Computed values

Q: What does DFT-PBE give for Sn (space group P63/mmc) (+1.6% biaxial strain in the (11-20) plane)?
A: The average DOS within approximately ±0.2 eV of the Fermi level is 0.050 states/eV per atom.